Simulation summary

| crystal | space group | system | theory | remark | result |
|---|---|---|---|---|---|
| wurtzite BeO | P63mc | interstitial O | r2SCAN with HSE06 band edges | further charges may be stable | ZPL (h⁺ capture at q = -2) 5.62 eV; Franck–Condon shift for hole capture at charge -2 3.11 eV; mean phonon energy of the q → q + 1 hole-capture transition with q = -2 62 meV; lower bound on the HR factor for hole capture at charge -2 50.3; classical energy barrier for hole capture by multiphonon emission at charge -2 0.51 eV; emission maximum assuming radiative hole capture by a center of charge -2 2.51 eV |
| ReO3-type ScF₃ | - | interstitial scandium (Scᵢ) | DD-RSH-CAM | - | trap level Et − Ev (+3/+2) 8.75 eV; trap depth Ec − Et (+3/+2) 5.34 eV |
| monoclinic HfO₂ | No. 14 | tin–strontium defect pair (Sn_Hf–Sr_Hf) | HSE06 hybrid DFT | some electrons of Sn_Hf–Sr_Hf(-4) may be the host's own; shallow levels aren't counted | most negative stable charge state -4 e |
| SnBa₂ | No. 62 | carbon incorporated on the tin sublattice (C_Sn) | r2SCAN with HSE06 band edges | - | number of unpaired electrons per defect of charge +2 2; number of unpaired electrons per defect of charge 0 0.00 |
| θ-Al₂O₃ | - | diffusion of aluminum-site beryllium via aluminum vacancies, net charge -4 | HSE06 hybrid DFT | The guest and the vacancy have formal charges of one sign, so they may repel, and be kept together only by the definition | migration energy along [0 1 0] 2.30 eV; highest transition-state energy among solute hops 1.87 eV |
| Ag2GaAlS4 | I-4 | S vacancy | r2SCAN with HSE06 band edges | - | number of unpaired electrons per defect of charge +2 0.00; number of unpaired electrons per defect of charge 0 0.00; number of unpaired electrons per defect of charge -1 1; number of unpaired electrons per defect of charge -2 0.00 |
| (010) GaFeCaO₄ surface | No. 63 | a half-occupied layer of O termination above FeGa, from the bulk band edges | HSE06 hybrid DFT | - | conduction band minimum below the vacuum level 4.7 eV |
| Cd₂HgSe₃ | No. 9 | mercury monovacancy (V_Hg), growth conditions giving the lowest defect formation energy | r2SCAN+rVV10 with HSE06 band edges | further charges may be stable | formation energy (charge +2, Fermi level at VBM) 1.46 eV; formation energy (charge 0, Fermi level at VBM) 2.01 eV; formation energy (charge -2, Fermi level at VBM) 2.76 eV |
| β-Ga₂O₃ | - | nickel diffusing interstitially, doubly positive, unpaired electrons: 2 | r2SCAN meta-GGA | this method missed its lab check | migration energy along the [0 1 0] direction 0.47 eV |
| (001) MnP-type NiGe surface | - | Ge termination above Ni | r2SCAN meta-GGA | - | surface energy γ 1.5 J/m2 |
| (110) SnHgAg₂S₄ surface | No. 121 | a half-occupied layer of Ag termination above S, from the bulk band edges | r2SCAN+rVV10 | - | valence band maximum below the vacuum level 6.3 eV |
| Ca2Sb2S5 | P21/c | (10-1) surface, ending in Sb2S over S, from the bulk band edges | HSE06 hybrid DFT | - | valence band maximum below the vacuum level 5.7 eV |
| Bi₂NdO₄I | No. 123 | tin incorporated on the bismuth sublattice (Sn_Bi), growth conditions giving the lowest defect formation energy | r2SCAN with HSE06 band edges | - | defect formation energy at mid-gap 1.77 eV |
| HgAg₄Ge₂S₇ | No. 9 | nitrogen incorporated on the sulfur sublattice (N_S), Wyckoff 4a (0.24, 0.17, 0.86), at the chemical potential limit that most favors the defect | r2SCAN with HSE06 band edges | - | defect formation energy at mid-gap 2.32 eV |
| MgGa2Se2S2 | R-3m | Se vacancy | DD-RSH-CAM | further charges may be stable | trap level Et − Ev (+2/0) 1.17 eV; trap depth Ec − Et (+2/0) 1.82 eV; acceptor ionization energy (0/−1) 2.31 eV; trap depth Ec − Et (0/−1) 0.68 eV; trap level Et − Ev (−1/−2) 2.40 eV; trap depth Ec − Et (−1/−2) 0.59 eV |
| (001) Pt₃Ni surface | No. 139 | 2 Pt termination above NiPt | r2SCAN meta-GGA | - | WF 5.6 eV |